First-principles data

1. MoSi2 (I4/mmm), cleavage through a sheet of Nb on Mo sites in the (001) plane, C11b structure, 2.44 Nb per nm² or 1 per 4 primitive cells of the plane, neutral cell, cut between atomic planes 1.33 Å apart, with Si outermost on both sides: r2SCAN+rVV10 on r2SCAN geometries (remark: not checked against measurements) change in the relaxed work of separation per Nb atom (its segregation energy from the crystal to the new surface, negative if it embrittles) -0.43 eV, relative change in the relaxed work of separation (from the pure crystal's) -3.1 %, relaxed work of separation (both faces together) 5.31 J/m²